First-principles data

compound	functional	remark	reaction energy relative to isolated adsorbed species, without coadsorbate interactions [eV]
dissociation step Al(CH3CH(CH2)CH3)F2_ads → Al(CH3CH(CH2)CH3)F_ads + F_ads at the Al-terminated (10-11) facet of Ni2Al3	rev-vdW-DF2	this method puts whole depositions too far uphill	0.37